Simulation summary

DFT-r2SCAN predicts that Y-site Lu (Lu_Y) (site 2 of 2) in CaY₂ZrO₆ (space group R3) (1 out of 8) has a ΔE_sub of 0.11 eV. PBEsol+DMFT predicts that FeBiO4 (space group Cmmm) has a maximum long-time d-shell magnetic moment in the paramagnetic phase of 4.660 μ_B and a largest unscreened (instantaneous) d-shell local moment of 4.694 μ_B.